Computed values

We ran DFT (r2SCAN) on an O atom (bonded to 1 In, 2 Ga and 1 Zn; 2.98 Å from the defect) at an O vacancy (charge 0; the missing O was bonded to 1 In, 1 Ga and 1 Zn; nearest metals Ga at 1.5 Å, In at 1.9 Å, Zn at 3.0 Å, Zn at 3.4 Å and Zn at 3.7 Å) in amorphous InGaZnO4 of low density (5.24 g/cm³) (remark: such values missed their lab check; a learned potential made the glass) and found that its quadrupole coupling C_Q of ¹⁷O is 3.42 MHz and its field-gradient asymmetry η is 0.81.